When a Ga atom (bonded to 4 O; 2.53 Å from the defect) at interstitial H (charge +1; as a hydroxyl; nearest metals Ga at 2.5 Å, Ga at 2.6 Å, Ga at 2.6 Å, Ga at 2.7 Å and Ga at 3.3 Å) in non-crystalline Ga-Zn oxide of metal composition Ga:Zn = 5:1 is calculated with LAK on r2SCAN geometries (remark: such values missed their lab check; a learned potential made the glass; includes a lasting rearrangement of the glass), the quadrupole coupling C_Q of ⁷¹Ga is 29.5 MHz. When a Ga atom (bonded to 4 O; 3.74 Å from the defect) at an O vacancy (charge 0; the missing O was bonded to 3 Ga; nearest metals Ga at 1.4 Å, Ga at 1.7 Å, Ga at 2.1 Å, Ga at 3.1 Å and Ga at 3.6 Å) in non-crystalline In-Ga oxide of metal composition In:Ga = 1:5 is calculated with HSE06 on r2SCAN geometries (remark: such values missed their lab check; a learned potential made the glass), the quadrupole coupling C_Q of ⁷¹Ga is 29.8 MHz. When a Ga atom (bonded to 4 O; 3.84 Å from the defect) (the higher in coupling of 2 such) at an O vacancy with one H 2.5 Å away (charge -1; as H on metal; the missing O was bonded to 2 Ga and 2 Zn; the metals nearest to the vacant site are Zn at 1.6 Å, Ga at 2.1 Å, Ga at 2.2 Å, Zn at 2.4 Å and Ga at 3.6 Å) in non-crystalline Ga-Zn oxide of metal composition Ga:Zn = 2:1 is calculated with r²SCAN (remark: such values missed their lab check; a learned potential made the glass; metals trap two of the electrons; the sign means little, as η is near 1), the quadrupole coupling C_Q of ⁷¹Ga is 17.7 MHz and the field-gradient asymmetry η is 1. When a Ga atom (bonded to 6 O at 1.95 to 2.13 Å) in amorphous Ga2O3 (defect-free, quenched sample 5) is calculated with r2SCAN with semicore states (remark: such values missed their lab check; a learned potential made the glass; the sign means little, as η is near 1), the quadrupole coupling C_Q of ⁷¹Ga is -4.7 MHz. When a Ga atom (bonded to 4 O; to 5 O without the defect; 3.36 Å from the defect) at an O vacancy (charge 0; the missing O was bonded to 3 Ga; nearest metals Ga at 1.5 Å, Ga at 1.6 Å, Ga at 2.6 Å, In at 3.1 Å and Ga at 3.4 Å) in non-crystalline In-Ga oxide of metal composition In:Ga = 1:2 is calculated with HSE06 on r2SCAN geometries (remark: such values missed their lab check; a learned potential made the glass), the quadrupole coupling C_Q of ⁷¹Ga is 15.2 MHz.